Calculated properties

At the PBEsol ΔSCF on r2SCAN+rVV10 geometries level, a C atom (in a molecule with no bond to the surface; bonded to H and 2 N) of intact adsorbed imidazole on a-SiO2 with CH3 bonded to surface Si at 4.1 groups/nm² (at a coverage of 0.69/nm²) (remark: its lab check passed, but had no case like this; one small patch, and a learned potential made the glass) shows an EB(C 1s) (adsorbate-free surface E_vac = 0, calibrated to one experimental line) of 290.50 eV.